{"formula": "the reaction RuOF* → RuF* + O* on Ru(0001)", "xc": "harmonic transition-state theory on r²SCAN+rVV10//rev-vdW-DF2", "remark": "the same calculation in rev-vdW-DF2 missed its lab check on barriers", "log10 k_fwd (s⁻¹) at 200 °C": 10.0, "log10 k_fwd (s⁻¹) at 300 °C": 10.5, "log10 k_fwd (s⁻¹) at 400 °C": 10.8, "log10(k_rev/s⁻¹) at 300 °C, per site at unit coverages": 2.8}
{"formula": "m-hafnia", "case": "V_O–Zr_Hf center, O site surrounded by 3 Hf atoms averaging 2.08 Å away, m_tot(q = +1) = 1 μB, m_tot(q = 0) = 0 μB, q = 0 not in its ground-state configuration", "xc": "HISS", "remark": "the host also self-traps holes; such values missed their lab check", "FWHM at 0 K of the luminescence from hole capture by a centre of charge 0 [eV]": 0.50}
{"formula": "hydroxylated alpha-Al₂O₃ (0001) surface with 15.3 bridging OH groups per square nanometre", "case": "reaction O-H* + AlCl3 → O-AlCl2* + HCl (first ligand exchange), 1.37 nm² supercell", "xc": "transition-state theory on r²SCAN+rVV10", "remark": "this method missed its lab check on barriers; the products lie above the transition state", "log10(k/s⁻¹) from the adsorbed state at 100 °C": -0.2, "log10(k/s⁻¹) from the adsorbed state at 200 °C": 2.6, "log10(k/s⁻¹) from the adsorbed state at 300 °C": 4.5, "log10(k/s⁻¹) from the adsorbed state at 400 °C": 5.8}
{"formula": "hexagonal lanthana", "sg": "P-3m1", "case": "Mn_La center, net magnetization 3 μB (q = +1), 4 μB (q = 0), metastable geometry for q = 0", "xc": "r²SCAN", "remark": "one charge is never the lowest (negative U); the host also self-traps holes; such energies were too low in their lab check", "vertical emission energy for radiative capture of a hole by the defect in charge state 0 [eV]": 0.20, "vertical excitation energy from the VBM to the defect level, initial charge state +1 [eV]": 2.92}
{"formula": "MoNI₂ adsorbed on the Mo/N-terminated (001) surface of β-Mo₂N", "xc": "rev-vdW-DF2", "remark": "some starts fell apart, so it may be short-lived", "Bader net charge Q_ads [e]": -1.22, "ΔΦ (after minus before adsorption) at one adsorbate per 1.08 nm² [eV]": -0.01, "highest-frequency harmonic mode of the adsorbate [cm⁻¹]": 729}
{"formula": "NiSi2", "sg": "Fm-3m", "case": "Re on Ni's site", "xc": "GGA-PBEsol", "remark": "not checked against measurements", "isotropic elastic dipole (positive for lattice expansion) [eV]": 4.8}
{"formula": "gaseous SiMe3Br⁻", "case": "doublet, in loosely held pieces, anion of: bromotrimethylsilane", "xc": "ωB97X-D3(BJ)", "remark": "the ion is at best metastable", "zero-point energy [eV]": 3.016}
{"formula": "bare Cu(111) slab", "case": "C atom (bonded to 3 H and C; 2.9 Å above the adsorbate-free surface's top heavy atom) of intact adsorbed AlEt3, adsorption density 1.14 nm⁻²", "xc": "RPBE ΔSCF on r²SCAN+rVV10 geometries", "remark": "its lab check passed, but had no case like this", "C 1s BE (vs. EF, one-point calibration to experiment) [eV]": 284.30}